Computed values

We ran rev-vdW-DF2 on an ordered monolayer of the thiol C18H38S (R-SH → RS* + ½ H2, R = octadecyl) on bare (100) surface of TiC (molecular coverage 5.36 nm⁻², 1 per periodic cell) and found that its number of gauche torsions along the tails, Ng is 0 per cell, its ⟨N_bonds⟩ (molecule–surface) is 3 per molecule, its distance from the adsorbed molecule's S to the surface C it is bonded to is 1.83 Å and its mean bond length between adsorbate S and surface Ti is 2.54 Å.
We ran r2SCAN+rVV10 on a 6-layer stack of WSe2 in AbA BcB CaC AbA CaC BcB stacking (sites lettered from the bottom, anions in capitals) (remark: not checked against measurements) and found that its interlayer binding energy per unit area per interface is 21.93 meV/Å^2.
We ran harmonic transition-state theory on rev-vdW-DF2 on the reaction SiCH3* → CH3* + Si* on Ni/Si-terminated NiSi(010) (axes b < a < c) (remark: this method missed its lab check on barriers) and found that its log₁₀ of the forward rate constant kf (s⁻¹) at 200 °C is 3.3, its log₁₀ of the forward rate constant kf (s⁻¹) at 300 °C is 4.8, its log₁₀ of the forward rate constant kf (s⁻¹) at 400 °C is 5.9 and its base-10 logarithm of the per-site reverse rate constant in s⁻¹ at 300 °C and unit coverages is 5.5.
When a Ga atom (bonded to 5 O; 3.76 Å from the defect) at interstitial H (charge +1; as a hydroxyl; nearest metals Ga at 2.3 Å, In at 2.6 Å, Ga at 2.7 Å, In at 2.9 Å and In at 2.9 Å) in amorphous In-Ga-O with In:Ga = 1:5 is calculated with HSE06 on r2SCAN geometries (remark: such values missed their lab check; a learned potential made the glass), the nuclear quadrupole coupling constant C_Q of ⁷¹Ga is 22.4 MHz.
We ran DFT (PBEsol) on Ru diffusion in bulk Rh (remark: the same calculation in r2SCAN missed its lab check; not relaxed in its magnetic state) and found that its energy of the Ru_Rh–v_Rh pair above the most favourable Ru configuration there is 2.03 eV.
When the reaction P=O + HCl → P(Cl)-OH of one molecule with one P=O bond in borophosphosilicate glass with a 3:2:14 molar ratio of boron to phosphorus to silicon (model composition Si28B6P4O75) (at one 1.46 Å bond picked as typical, with the attacked P bonded to 4 O, and the double bond's O to 1 P) is calculated with r2SCAN+rVV10 (remark: the glass is a bond-switching model; the molecule splits at another bond first), the ΔZPE of reaction (vs. free molecule + bare glass) is 0.15 eV.
When the fourth transition state in the aqueous cleavage of the Ti-N bond of TiF3-NHTi(OH)3 (a cluster model of the oxidised surface of a nitride of Ti) by HO2⁻ (keeping its O-O bond) (3 further explicit waters, etchant at 1 mol/L, a path on which the metal first binds the new group; at this point: Ti-N breaks) is calculated with B3LYP-D4/C-PCM, the Ti–N_LG distance (LG: leaving group) is 3.152 Å and the absolute value of the imaginary frequency is 55 1/cm.
When the reaction EtCpH* → (EtCp)* + H* on Si-terminated NiSi2(111) precovered with 13.0 Si per nm² (1.15 nm² cell, EtCpH: 1-ethylcyclopentadiene) is calculated with r2SCAN+rVV10//rev-vdW-DF2 (remark: the same calculation in rev-vdW-DF2 missed its lab check on clean surfaces' barriers; the surface itself rearranges; the layer rearranges into a higher form than its reference, and a lower one may exist; the barrier may be too high, as the path starts above the reactants' lowest state), the activation energy of the reverse reaction from the separately adsorbed products is 1.40 eV.
We ran r2SCAN-D4/SMD//B3LYP-D4 on the oxidation of the Si-Si bond in the silicon cluster model SiH(SiH3)(OH)-SiH3 by aqueous H2O2/NH3 (3 additional explicit water molecules, 1 M preassociated etchant, stepwise oxidation) (remark: this method missed its lab check) and found that its Gibbs energy of activation at 25 °C taken as the largest increase from the reactants or any preceding minimum is 33.1 kJ/mol and its common logarithm of the transition-state theory (TST) rate per bond per second with 1 molar pre-associated etchant at 25 °C is 7.0.
When O_i near the interfaces of Hf0.5Zr0.5O2 with a SiO2 interlayer on Si(001) (defect 0.9 Å deep in amorphous SiO2 from its interface (no. 1) with the top surface of (001)-oriented Si, bonding to 2 Si at net charge +1 and 2 Si at -2) is calculated with HSE06 hybrid DFT (remark: one site in one model; a metastable level; its rebonding leaves an atom further out short of a bond; the defect moves or rebonds away from this site; not converged with the cell's size; this method missed its lab check), the energy level above the valence band of silicon for a vertical change of charge state from 0 to -1 is 0.93 eV, the Franck-Condon relaxation energy in charge state -1 after the vertical transition from 0 is 0.18 eV, the energy level above the valence band of silicon for a vertical change of charge state from -1 to 0 is 0.57 eV, the Franck-Condon relaxation energy in charge state 0 after the vertical transition from -1 is 0.17 eV and the mass-weighted displacement ΔQ between charge states 0 and -1 is 1.9 amu^½ Å.
When Ru at the Σ7(321)[-111] symmetric tilt GB in fcc Cu (substitutional at Cu site, 1.05 solute atoms/nm²) is calculated with DFT (PBEsol) (remark: the functionals differ on the solute's moment), the magnetic moment at the Ru solute site is 0.00 μB.
When free-standing h-BN monolayer with one B vacancy and one In adatom, at 4% biaxial tensile strain (as adsorbed) is calculated with r2SCAN+rVV10 (remark: this method missed its lab check), the d⊥ from the sheet mid-plane is 0.82 Å.
When randomly distributed substitutional Si on Al sites in AlNi (Pm-3m) (6.1 defects per 100 lattice sites, i.e. 12% of the Al sublattice) is calculated with r2SCAN on PBEsol geometries, the approximate relative contribution of nickel to the PDOS at EF is 90 %, the approximate relative contribution of aluminum to the PDOS at EF is 8 % and the approximate relative contribution of silicon to the PDOS at EF is 2 %.
When the reaction AlBrI2* → AlBrI* + I* on Al-terminated D023-ZrAl3(110) is calculated with harmonic transition-state theory on r2SCAN+rVV10//rev-vdW-DF2 (remark: the same calculation in rev-vdW-DF2 missed its lab check on barriers; the saddle is mainly another motion than the bond's breaking), the log₁₀ of the forward rate constant kf (s⁻¹) at 200 °C is 11.9, the log₁₀ of the forward rate constant kf (s⁻¹) at 300 °C is 12.0, the log₁₀ of the forward rate constant kf (s⁻¹) at 400 °C is 12.0, the base-10 logarithm of the per-site reverse rate constant in s⁻¹ at 300 °C and unit coverages is 10.3 and the base-10 logarithm of the reactive sticking coefficient at 300 °C is 0.0.
We ran DD-r2SCAN on the Hf_Ge-V_O complex in alpha-quartz GeO2 (lowest formation energy configuration for each q) (remark: the pair may not be bound; its two charges lie on unlike sites or axes; not checked against measurements) and found that its ε(2+/0) − Ev is 4.58 eV, its ∂(ε(+2/0) − E_VBM)/∂P is 5 meV/GPa and its pressure derivative of the (+2/0) level depth below the conduction-band minimum is 42 meV/GPa.
When iridium diffusion via vacancies in RuSi (Pm-3m) (substitutional on the Ru site, paired with V_Ru) is calculated with PBEsol on r2SCAN geometries (remark: the same calculation in r2SCAN missed its lab check; an upper bound), the activation energy for diffusion with a frozen-in vacancy concentration is 3.87 eV.
When Pt_Al in Al7ScN8 (Cm) (chemically ordered alloy, 2a site, 4 N neighbors, mean bond length 1.91 Å) is calculated with DD-RSH-CAM, the nearest-neighbour distance dNN of Pt (neighbour: N), charge +3 is 1.86 Å, the off-center displacement of Pt (charge state +3) is 0.36 Å, the nearest-neighbour distance dNN of Pt (neighbour: N), charge +2 is 1.94 Å, the off-center displacement of Pt (charge state +2) is 0.35 Å, the nearest-neighbour distance dNN of Pt (neighbour: N), charge +1 is 2.02 Å and the off-center displacement of Pt (charge state +1) is 0.38 Å.
When an isolated 0.49 nm thick (110) slab of Ni (Fm-3m) (4-atomic-layer-thick film) is calculated with r2SCAN on rescaled PBEsol geometries, the largest atomic moment, m_max is 0.89 μB, the minimum local magnetic moment (negative if antiparallel to the largest) is 0.67 μB and the summed site magnetic moments Σm_i per 4-atom cell is 3.12 μB.
We ran transition-state theory on r2SCAN+rVV10 on Rh/Pt(100) (single adatom) (remark: this method missed its lab check on barriers; functionals disagree on its spin; the prefactor is assumed, and may be tenfold off) and found that its per-path rate constant for adatom exchange with a surface atom at 25 °C is 19000 s⁻¹, its per-path rate constant for adatom exchange with a surface atom at 100 °C is 860000 s⁻¹, its per-path rate constant for adatom exchange with a surface atom at 250 °C is 6.6e+07 s⁻¹ and its per-path rate constant for adatom exchange with a surface atom at 400 °C is 7.3e+08 s⁻¹.
When the reaction AlH(EtCp)* → Al(EtCp)* + H* on Al/Ru-terminated RuAl(110) is calculated with rev-vdW-DF2 (remark: this method missed its lab check; an adsorbate's ring lies on the surface, and has nearly left its metal; no saddle, as the path falls straight to the products), the activation energy along the proposed path, from the adsorbed reactant is 0.02 eV.
When an O atom (bonded to 1 In and 2 Ga; 2.84 Å from the defect) at an O vacancy holding one H (charge -1; as H on metal; the missing O was bonded to 1 In, 1 Ga and 2 Zn; nearest metals Ga at 1.7 Å, Zn at 1.9 Å, Zn at 1.9 Å, In at 2.6 Å and Ga at 3.2 Å) in amorphous In-Ga-Zn oxide (In:Ga:Zn = 4:2:3) is calculated with HSE06 on r2SCAN geometries (remark: such values missed their lab check; a learned potential made the glass; metals trap two of the electrons, and in HSE06 such forms are almost never as stable as charge +1), the ¹⁷O quadrupolar coupling constant C_Q is 5.46 MHz.
When P_i in TiN (Fm-3m) (energetically most favorable site, P from gaseous P2 dislodges N and takes its place, 6 Ti and 2 N around P, host N moved off regular sites) is calculated with r2SCAN+rVV10 on rescaled r2SCAN geometries (remark: not checked against measurements; the small cell strains the interstitial, raising its energy), the solution energy E_sol excluding zero-point energy is 7.38 eV and the solution energy including r2SCAN zero-point energy is 7.44 eV.
When the P_Si-Ti_Si complex in β-Si3N4 (P6_3/m) (charge -2, spin 1/2, about C1 symmetry, nucleus: Si with 4 N at 1.68 to 1.75 Å, 3.1 Å from the atom with the most spin, the higher in isotropic coupling's size of 2 such) is calculated with HSE06 hybrid DFT, the Voronoi spin population of the atom is 0.006 electrons, the s-orbital spin population in the atom's PAW sphere is 0.003 electrons and the net p-electron spin within the atom's projector augmented-wave sphere is 0.003 electrons.
When Ir_Ba in tetragonal TiBaO3 is calculated with HSE06 hybrid DFT (remark: the perfect host is probably unstable at 0 K), the nearest-neighbour distance dNN of Ir (neighbour: O), charge +5 is 1.66 Å, the off-center displacement of Ir (charge state +5) is 0.98 Å, the nearest-neighbour distance dNN of Ir (neighbour: O), charge +4 is 1.71 Å, the off-center displacement of Ir (charge state +4) is 0.97 Å, the nearest-neighbour distance dNN of Ir (neighbour: O), charge +3 is 1.91 Å and the off-center displacement of Ir (charge state +3) is 0.97 Å.